When Ra₂Sn (3 1 1) [Fm3̄m, No. 225] (slab thickness = 10.2 Å) is calculated with r2SCAN, the mean distance to the nearest neighbour is 3.455 Å, the distance between the film's outermost nuclei is 8.789 Å and the shortest distance between two atoms is 3.335 Å.
When a neutral F interstitial in KSnFBr2 [P21/m] (30-atom cell) is calculated with RS-DDH, the calculated widest gap near the Fermi level is 2.573 eV, the calculated gap between filled and empty levels is 1.714 eV, the net spin moment of the cell is 1 μB and the largest spin moment on one atom is 0.278 μB.
When the Cd_{Hf} defect in CdI2-type HfTe₂ (on 1 of 9 sublattice sites) is calculated with HSE06+D3(BJ), the substitution energy is 3.26 eV.
We ran HSE06 on YIrSn [Pnma] and found that its density of states within about 0.4 eV of the Fermi level is 0.400 states/eV per atom.
We ran PBEsol+SOC on NpH₂ (1 1 1) [Fm3̄m, No. 225] (slab thickness = 11.8 Å) (remark: not the ground state; doubtful: differences from other cells or methods may come from unequal k-meshes, smearings or other settings) and found that its density of states within about 0.2 eV of the Fermi level is 1.450 states/eV per atom, its largest spin moment on one atom is 3.495 μB and its largest orbital moment on one atom, in size is 2.895 μB.
We ran r2SCAN on Cs2Tl3Cl5 [C2/m] (remark: doubtful) and found that its hole mass (harmonic mean over directions) is 2.234 m_e.
When La₃Au₈Al₃ [P1̄, No. 2] is calculated with HSE06, the density of states within about 0.4 eV of the Fermi level is 0.420 states/eV per atom.
When Ta2V3Mo [R-3m] is calculated with PET-OMAD-S (machine-learned potential), the volume is 15.1 Å³/atom.
When NbNi₂Al₅ (1 0 0) [I4/mmm, No. 139] (slab thickness = 9.8 Å) is calculated with HSE06, the calculated band gap is 0.00 eV.
When a neutral Au vacancy in Ca2AuAg [Fm-3m] (32-atom cell) is calculated with vdW-DF-cx, the density of states within about 0.4 eV of the Fermi level is 0.654 states/eV per atom.
When Zr₃Ti₃Ge₂Si [P6̄2m, No. 189] is calculated with HSE06 (remark: doubtful: it includes the strain energy of another functional's geometry), the formation energy is -0.89 eV/atom.
When ZrFeCo₄ [F4̄3m, No. 216] is calculated with PBEsol, the volume is 12.2 Å³/atom.
We ran PET-OMAD-S (machine-learned potential) on the V_{Pt}⁰ defect in ZrPtSi₂ [P2₁/m, No. 11] (supercell size: 32 atoms, reference: pure elements) and found that its formation energy is 2.97 eV.
We ran PBEsol on Au₂GeSb (112̄0) [R3̄m, No. 166] (slab thickness = 4.0 Å) and found that its density of states within about 0.2 eV of the Fermi level is 0.457 states/eV per atom.
When MgIrZn [Imma, No. 74] is calculated with r2SCAN, the formation energy is -0.38 eV/atom.
We ran PBEsol on CsScMnBr₆ [P312, No. 149] and found that its elastic constant C13 is 10.42 GPa, its elastic constant C33 is 16.89 GPa, its elastic constant C44 is 5.23 GPa, its largest spin moment on one atom is 4.462 μB and its Poisson's ratio (Hill average) is 0.326.